Task: estimate the DFT-r2SCAN result for RbPbSbBr5Cl (space group P1).
Answer: effective mass of electrons 0.69 m_e

Task: estimate the DFT-r2SCAN result for Cd5ZnS4Te2 (space group #156) (remark: doubtful: the gap is so narrow that the bands may be inverted).
Answer: effective mass of electrons 0.11 m_e